Calculated properties

Si vacancy near the interface of nitrided SiO2 on Si(110), 8.4 Å into the Si from interface 1, Si coordination 4 by r2SCAN (remark: one site in one model; the same calculation in HSE06 missed its lab check) => ε(0/-1) − E_VBM, Si 0.50 eV, ε(-1/-2) − E_VBM, Si 0.66 eV
O vacancy near the interface of HfO2/SiO2 on Si(001) (model 2), 3.1 Å deep in a-HfO2, measured from interface 3, the 2nd SiO2/HfO2 interface, 3-fold Hf-coordinated site by TASK (remark: one site in one model; one charge is only metastable; a nearby site is lower; a lower state of another sort isn't counted; includes a wider rearrangement of the stack; not converged with the cell's size; a lower structure may be missing; the same calculation in HSE06 missed its lab check) => ε(+2/+1) − E_VBM, Si 1.24 eV